Simulation summary

| Crystal | Space group | Theory | Average nearest-neighbor distance at the 5-coordinate Ca site [Å] |
|---|---|---|---|
| monoclinic Ca$_4$TaNbN$_6$ | No. 5 | r²SCAN | 2.412 |